Simulation summary

r2SCAN predicts that Si dangling bond with two Si and one O back bonds near the interface of Si(001) with a Hf0.5Zr0.5O2/SiO2 stack (0.6 Å into the Si from interface 1, the upper (001) face of Si against SiO2, total charge 0, reaction: Si• + H2 → Si-H + H) (remark: one path at one site in one model; the released atom ends up bonded, not free; only H's modes are counted; the same calculation in HSE06 missed its lab check) has a zero-point correction to the forward barrier (with hydrogen) of -0.108 eV, a zero-point correction to the forward barrier (with deuterium) of -0.077 eV, a zero-point correction to the reverse barrier (with hydrogen) of -0.147 eV, a zero-point correction to the reverse barrier (with deuterium) of -0.104 eV, a zero-point correction to the reaction energy (with hydrogen) of 0.039 eV and a zero-point correction to the reaction energy (with deuterium) of 0.027 eV.
HSE06 gives the (V_Si–Al_Si) defect complex in silicon (Si) (charge -1, spin 1, about D3d symmetry, nucleus: Al with 6 Si at 2.74 to 2.76 Å, part of the defect, 2.74 Å from the atom with the most spin) (remark: the ground state is unsure; the isotropic part lacks core polarization) a principal ²⁷Al hyperfine value (smallest in size) of -74.3 MHz, a principal ²⁷Al hyperfine value (middle in size) of -76.7 MHz and a principal ²⁷Al hyperfine value (largest in size) of -76.7 MHz.
RPBE on rescaled r²SCAN geometries gives a substrate-free layer, 1.24 nm thick, parallel to the (010) plane of titanium disilicide (TiSi2) (space group Fddd) (with a the shortest axis and c the longest, 18 atomic layers, both faces Si-terminated and cut 0.72 Å above the next Ti layer) (remark: not checked against measurements) an excess energy over the bulk crystal (0 K) of 0.243 eV/atom and an excess energy per nominal surface area (0 K) of 1.68 J/m².
rev-vdW-DF2//r²SCAN+rVV10 gives bis(cyclopentadienyl)dihydridomolybdenum adsorbed on a full inhibitor layer of acetic acid (bound by AcOH → C2H3O2* + ½ H2; 7.4 per nm²) on clean W(110) (1.48 nm² cell) (remark: not checked against measurements) a molecular adsorption energy (negative if bound) of -0.43 eV.
scalar-relativistic r²SCAN predicts that an isolated pair of neutral N and Hf atoms (lowest electronic state found, classical scattering by the repulsive part of the potential, by centre-of-mass energy) (remark: not checked against measurements) has a momentum-transfer cross section (at 100 eV) of 2.62 Å², a momentum-transfer cross section (at 300 eV) of 1.63 Å², a momentum-transfer cross section (at 1000 eV) of 0.841 Å² and a momentum-transfer cross section (at 3000 eV) of 0.402 Å².
HSE06 on r²SCAN+rVV10 geometries predicts that Pca2₁ HfO2 with 6.25% Al on cation sites, compensated by vacancies on 1.56% of O sites ((001) film at -3% biaxial strain, one quasi-random Hf30Al2O63 cell, uniform polarization reversal through the tetragonal structure) has a calculated band gap (at the transition state) of 5.70 eV.
r²SCAN+rVV10 predicts that one Y atom on free-standing monolayer 1H-MoS2 with two neighbouring S vacancies in the upper face (where it lands from above, in a periodic sheet of 79 atoms) has a highest filled level relative to the vacuum (on the atom's side) of -5.11 eV and a lowest empty level relative to the vacuum (on the atom's side) of -4.46 eV.
PBE0-D3(BJ)//ωB97X-D3(BJ) predicts that the gas-phase dissociative electron attachment e⁻ + La(SMe)3 → La(SMe)2 + SMe⁻ (remark: not checked against measurements) has a thermochemical threshold energy at 0 K of 2.10 eV.
HSE06 on r²SCAN geometries predicts that an O atom (neighbours In at 2.09 Å (which has 6 O), In at 2.11 Å (6 O), In at 2.19 Å (5 O); 3.45 Å from the defect) at an O vacancy (charge 0; the missing O was bonded to 4 In; nearest metals In at 2.1 Å, In at 2.2 Å, In at 2.6 Å, In at 2.7 Å and Zn at 3.3 Å) in amorphous In-Zn oxide (In:Zn = 5:1) (remark: such values missed their lab check; a learned potential made the glass; the structure isn't a minimum in HSE06) has a quadrupole coupling C_Q of ¹⁷O of 5.46 MHz and a field-gradient asymmetry η of 0.69.
r2SCAN gives an O atom (bonded to 2 In, 1 Ga and 1 Zn; 2.77 Å from the defect) at an O vacancy holding one H (charge +1; as H on metal; the missing O was bonded to 1 In, 1 Ga and 1 Zn; nearest metals In at 1.9 Å, Ga at 2.3 Å, Zn at 2.4 Å, In at 2.8 Å and In at 3.4 Å) in amorphous InGaZnO4 (remark: such values missed their lab check; a learned potential made the glass) a quadrupole coupling C_Q of ¹⁷O of -2.87 MHz and a field-gradient asymmetry η of 0.73.
r²SCAN+rVV10//rev-vdW-DF2 predicts that CH3C(C)C(CH)CH2* on Ru(10-15) (remark: the same calculation in rev-vdW-DF2 missed its lab check) has a formation energy (against CH4(g) and H2(g)) of 4.90 eV.
r²SCAN + a Boltzmann size-effect model gives D019 Al3Y (space group P63/mmc) ((10-11) top surface, current along [-12-10], single crystal with fully diffuse surfaces) (remark: not checked against measurements; its bulk resistivity comes from a calculation that missed its lab check) a square-wire resistivity at 295 K (5 nm wide) of 75.9 μΩ cm, a square-wire resistivity at 295 K (10 nm wide) of 49.0 μΩ cm and a square-wire resistivity at 295 K (20 nm wide) of 35.4 μΩ cm.
optB88-vdW//r²SCAN+rVV10 gives the reaction Hf(NMe2)4 → Hf(NMe2)3* + NMe2* (Hf(NMe2)4 = tetrakis(dimethylamido)hafnium) at a full inhibitor layer of benzotriazole (bound by benzotriazole → C6H4N3* + ½ H2; 4.7 per nm²), less one molecule per cell, on bare Cu(111) (1.48 nm² cell) (remark: not checked against measurements; from a constrained structure, not a true saddle; the inhibitors move aside, over an unknown barrier) a transition-state energy (relative to the separated reactants) of 2.02 eV and an activation barrier (from the adsorbed state) of 2.90 eV.
ωB97M-V//r²SCAN+rVV10 predicts that an inhibitor layer of tris(dimethylamino)(methyl)silane (bound by SiMe(NMe2)3 + H* → SiC5H15N2* + C2H7N) on a-Al2O3 with an OH site density of 7.2 sites/nm² (1.11 nm² cell) (remark: r2SCAN+rVV10 missed its lab check on layers' densities and losses; one patch of a glass that a learned potential made; the full layer is bonded otherwise than a lone molecule; the slab has a lower form) has a reaction energy per added molecule (from 0.9 to 1.8 per nm²) of -1.45 eV and a reaction energy per added molecule (from 1.8 to 2.7 per nm²) of -0.56 eV.
CCSD(T)//ωB97X-D3(BJ) gives gaseous [AlF3]2 (name: aluminium trifluoride dimer) (remark: not checked against measurements) a vertical electron affinity of 0.03 eV, an adiabatic electron affinity (the anion is rearranged) of 1.18 eV and an anion vertical detachment energy (the anion is rearranged) of 4.03 eV.
TASK predicts that an O-vacancy defect with NH added, near the a-Al2O3/a-InGaZnO4 heterointerface (0.7 Å into the amorphous InGaZnO4 from interface 2) (remark: one site in one model; the glass itself may hold the carrier; the passivant doesn't stay bonded at the defect; includes a wider rearrangement of the stack; the same calculation in HSE06 missed its lab check) has a transition level above valence band of amorphous InGaZnO4 (+2/0) of 0.28 eV.
harmonic transition-state theory on RPBE//rev-vdW-DF2 gives WOF4(ads) → WOF3(ads) + F(ads) on Si-terminated tetragonal WSi2(112) (remark: the saddle is mainly another motion than the bond's breaking) a log10 of the forward rate constant in s⁻¹ (200 °C) of 7.6, a log10 of the forward rate constant in s⁻¹ (300 °C) of 8.4, a log10 of the forward rate constant in s⁻¹ (400 °C) of 9.0, a log10 of the backward rate constant in s⁻¹ (300 °C, per site at unit coverages) of -6.9 and a log10 of the reaction probability per collision from the gas (300 °C) of -8.1.
DD-RSH-CAM gives Zn_Y in Al3YN4 (space group Cm) (an ordered alloy) (remark: this charge state isn't settled) a distance from the Zn atom to its nearest neighbour, N (charge +3) of 1.84 Å, a displacement of the Zn atom from the lattice site (charge +3) of 0.56 Å, a distance from the Zn atom to its nearest neighbour, N (charge +2) of 1.89 Å and a displacement of the Zn atom from the lattice site (charge +2) of 0.56 Å.
detailed balance with unit sticking on rev-vdW-DF2 predicts that CH2NH adsorbed on Mo(110) (remark: this method missed its lab check on binding energies) has a log10 of the desorption rate constant in s⁻¹ (200 °C) of -10.5, a log10 of the desorption rate constant in s⁻¹ (300 °C) of -5.6 and a log10 of the desorption rate constant in s⁻¹ (400 °C) of -2.2.
r²SCAN+rVV10//rev-vdW-DF2 predicts that detachment of CH2CHCH from surface-bound Rh(CH2CHCH), with both CH2CHCH and Rh staying adsorbed, on Rh(111) (remark: this method puts whole depositions too far uphill; the slab's lower magnetic state isn't used) has a reaction energy (each species adsorbed separately) of 0.47 eV.
r²SCAN+rVV10 gives the etch step Cl2(g) → 2 Cl (each on 3 Ti) (Cl2 breaking its Cl-Cl bond) on clean Ti(0001) (1.19 nm² cell) (remark: not checked against measurements; r2SCAN+rVV10's magnetism here may be an artefact) a reaction energy (from the separated reactants to the product) of -7.60 eV.
PBEsol on r²SCAN geometries predicts that the CTB on (111) in aluminum arsenide (AlAs) (space group F-43m) (a rotation twin, with 10×10²⁰ free electrons per cm³) (remark: not checked against measurements) has a fault energy of 24.7 mJ/m².
HSE06 (partly with r²SCAN force constants) + T-matrix and Boltzmann transport gives Sb_Mg in magnesium oxide (MgO) (charge +1, no free-carrier scattering, 1e20 defects/cm³, 300 K, relaxation-time approximation) (remark: the same calculation in r2SCAN missed its lab check on dopants that give free carriers; the defect's scattering is probably a little low) a phonon frequency (below which 50% of the heat is carried) of 6.1 THz and a phonon mean free path (below which 50% of the heat is carried) of 23 nm.
RPBE on rescaled r²SCAN geometries gives a substrate-free layer, 0.54 nm thick, parallel to the (010) plane of titanium monosilicide (TiSi) (space group Pnma) (3 atomic layers, 300 K, current along [001]) (remark: not checked against measurements) a ballistic conductance per width of 2.26 G₀/nm, a ballistic conductance per cross-sectional area of 0.319 ×10¹⁵ S/m², a ratio to the bulk's ballistic conductance per area of 1.36 and a ratio to the bulk's conductivity (at the same constant relaxation time) of 1.00.